Computed values

According to ωB97M(2) with measured sublimation enthalpies, the reaction of W(CO)₆(g) with 18/5 CH₃CH(CH₃)OH(g) to give W(s), 24/5 CH₃C(CH₃)O(g) and 12/5 CO₂(g) (remark: the same calculation in ωB97M-V missed its lab check) has an enthalpy of reaction at 298 K of -0.13 eV.
At the r2SCAN+rVV10 level, polar orthorhombic (Pca21) Hf0.5Zr0.5O2 with Si on 3.12% of the cation sites and uncompensated vacancies on 3.12% of the O sites (stress-free, one quasi-random Zr16Hf15SiO62 cell, uniform polarization reversal with oxygen crossing the cation planes, through Pbcm) shows a cell volume per cation at the saddle point of 32.72 Å3 and a computed VBM–CBM gap (at the transition state) of 2.04 eV.
At the CCSD(T) with a fixed core hole on r2SCAN+rVV10 geometries level, an O atom (bonded to C) of gaseous formic acid (HCOOH) (isolated molecule) shows an O 1s CLS relative to O coordinated to 2 H in an isolated H₂O molecule of -0.95 eV.
According to PBEsol on HSE06 geometries, an O vacancy with added N (charge +5; 0.5 Å into the amorphous InGaZnO4 from the interface; nearest its centre are N at 0.0 Å, O at 1.2 Å and O at 1.4 Å) in a stack of amorphous SiO2 on amorphous InGaZnO4 (remark: atoms' shifts narrowly missed their lab check; one small model of the interface; includes a wider rearrangement of the stack; an unsure alignment; atoms move off their sites; the passivant doesn't stay bonded at the defect) has a defect-induced O 1s core-level binding energy shift (initial-state approximation, single atom at 3.5 Å from the defect centre, higher-valued of 2 groups there) of 0.80 eV, a defect-induced initial-state Si 2p core-level shift for one atom 3.5 Å from the defect center of 1.18 eV, a defect-induced initial-state O 1s core-level shift for one atom 3.6 Å from the defect center of 0.12 eV and a defect-induced initial-state Zn 2p core-level shift for one atom 3.7 Å from the defect center of 0.33 eV.
At the r2SCAN level, an In atom (with a share of the trapped electrons; neighbours O at 2.13, 2.27, 2.27, 2.28 and 2.37 Å; nearest metal Zn at 2.94 Å; 2.2 Å from the defect) at an O vacancy (charge 0; the missing O was bonded to 3 In; nearest metals In at 1.5 Å, In at 2.2 Å, In at 2.6 Å, In at 3.5 Å and Zn at 3.5 Å) in amorphous In-Ga-Zn oxide (In:Ga:Zn = 5:1:6) (remark: such values missed their lab check, which had only other elements; a learned potential made the glass; includes a lasting rearrangement of the glass; the sign means little, as η is near 1) shows a ¹¹⁵In NMR quadrupolar coupling parameter C_Q of 226 MHz and a quadrupolar asymmetry parameter η_Q of 0.98.
According to r2SCAN on r2SCAN+rVV10 geometries, the reaction B-C + CH3OH → B-OCH3 + H-C of one molecule with one B-C bond in amorphous SiBCN with 8 at.% H (Si₂₈B₂₄N₅₄C₈H₁₀ model) (at one 1.55 Å bond picked as typical, with the attacked B bonded to 2 N and 1 C, and the leaving C to 2 B and 2 Si at angles of 99°, 111° and 118° to the bond) (remark: barely checked against measurements; the glass is a bond-switching model; this glass's gap and easiest reactions may be those of defects; probably about 0.2 eV too low, to judge by coupled cluster on molecules) has a transition-state energy relative to the gas-phase molecule and pristine glass of 2.11 eV and an E_a (from the molecule's lowest state next to the bond) of 2.45 eV.
According to HSE06-D3(BJ)//r2SCAN+rVV10, the reaction Al(CH3)3(g) + H* → Al(CH3)2* + CH4(g) (exchange with a surface group; the molecule's C atom bonds to the surface group's H atom, and the rest of the molecule stays on the surface) at a surface N adatom on H-passivated InN(0001) (2×2) surface with N adatoms (1.30 nm² cell) (remark: not checked against measurements) has an activation barrier relative to an intermediate of 1.86 eV, a transition state energy with respect to the isolated reactants of -1.00 eV and a reverse reaction barrier measured from an intermediate of 1.23 eV.
According to HSE06//r2SCAN+rVV10, the removal of one surface atom as NH3(g) on AlN(0001) with every outermost Al singly capped (OH:H₂O = 3:1), after adsorptive uptake of 6.0 HF nm⁻² (1.00 nm² cell) (remark: not checked against measurements; a rebuilt layer, which a real surface needn't reach; an upper bound; the polar slab has an unscreened field; the starting surface has a lower form) has a removal energy of the most easily removed site found, with surface species providing any ligands of 0.50 eV.
According to dielectric-dependent r2SCAN hybrid on r2SCAN geometries, Ni substituting for In at an undissociated screw dislocation in In1 P1 (space group F4̄3m) (Burgers vector 1/2⟨110⟩, line along ⟨110⟩, core structure: glide set, reconstructed with a double period, one defect per 16.7 Å of line) (remark: the same calculation in r2SCAN missed its lab check in Si) has a defect–dislocation interaction energy at E_F = E_g/2 above the VBM, attraction counted as positive, charge 0 at the core and -1 in bulk of 0.58 eV.
At the rev-vdW-DF2//r2SCAN+rVV10 level, the hydroxylated MgO(111) surface (13.1 bridging OH per nm²) after substitution of 6.6 OH per nm² with Br (0.92 nm² cell) (remark: a rebuilt layer, which a real surface needn't reach) shows a shift of the vacuum level from the unmodified surface, relative to the potential deep in the slab of 4.29 eV.
According to r2SCAN on r2SCAN+rVV10 geometries, a surface O atom (bonded to Ti, and to Ti of the adsorbate; accepting an H bond from O; 0.1 Å below the adsorbate-free surface's top heavy atom; one of 2 alike) beside the adsorbed product of the step O-H* + O-Ti(NEtMe)3* → (O)2Ti(NEtMe)2* + HNEtMe (earlier: Ti(NEtMe)4 binds at O-H and loses NEtMe as HNEtMe) on hydroxylated anatase TiO2(001), with 4.7 terminal OH per nm² (coverage 0.78 per nm²) (remark: the real surface's full reconstruction is left out; the product may have lower forms) has an atoms-in-molecules (AIM) charge on O in the ground state of -1.16 e and a Bader charge on core-ionised O, counting the hole's positive charge of -0.74 e.
According to harmonic transition-state theory on r2SCAN+rVV10//rev-vdW-DF2, Ir(acac)3* → Ir(CH₃C(O)CC(CH₃)O)(acac)2* + H* on acac-modified Ir(211) (acac coverage 1.1 nm⁻²) (1.82 nm² cell, acac: acetylacetonate) (remark: the same calculation in rev-vdW-DF2 missed its lab check on clean surfaces' barriers; any barrier to entering the layer is left out; may be too fast, as any rise to the separated fragments isn't counted) has a log10 of the unblocked reaction probability per gas-surface encounter at 300 °C (no blocking by the layer) of 0.0.
At the optB86b-vdW on r2SCAN geometries level, Mn migration by the interstitial mechanism in Ta (space group P42/mnm) (remark: not checked against measurements) shows a formation energy of the highest transition state for Mn migration, referenced to bulk Mn of 2.85 eV.
According to HSE06 on r2SCAN+rVV10 geometries, rock salt AlN with Y on 25% of the cation sites (stress-free, one quasi-random Al36Y12N48 cell) (remark: not checked against measurements) has a highest occupied level relative to that of the wurtzite phase, aligned at the anions of 0.40 eV and an E_CBM − E_CBM(wurtzite), aligned at the anions of -0.17 eV.
According to r2SCAN ΔSCF on r2SCAN+rVV10 geometries, a C atom (in a molecule with no bond to the surface; bonded to H and 2 C; one of 4 alike) of intact adsorbed benzotriazole on β-Si₃N₄(0001) surface with 6.0 NH₂ and 6.0 NH groups per nm² (coverage 0.67 per nm²) (remark: not checked against measurements) has a core-level C 1s binding-energy shift (relative to C bonded to H and 2 C in gaseous benzotriazole, a mean over 4 such atoms) of -1.52 eV, an initial-state part of the C 1s shift (relative to C bonded to H and 2 C in gaseous benzotriazole, a mean over 4 such atoms) of -0.66 eV and a final-state (screening) part of the C 1s shift (relative to C bonded to H and 2 C in gaseous benzotriazole, a mean over 4 such atoms) of -0.86 eV.
According to RPBE, Pd diffusion along the coincidence interface of Rh(111) with O-terminated α-quartz SiO2(0001) (matched at 13:4 surface cells, rotated by 13.9°, SiO2 strained by -1.5% and -1.5%) (remark: the same calculation in r2SCAN missed its lab check; an idealized interface) has a ΔE for moving the solute from its most stable bulk Rh site to the segregation site (negative = downhill) of -0.55 eV.